Calculated properties

formula & space group & functional & energy width ΔE of the hyperbolic window [eV] & average interband contribution to Im(ε) in the 800–2500 nm range \\
\hline
Fe$_{5}$V & P4/mmm & r2SCAN & 0.00 & 42 \\
Cu$_{5}$Pd$_{2}$Si & Pbam & r2SCAN & 0.00 & 47 \\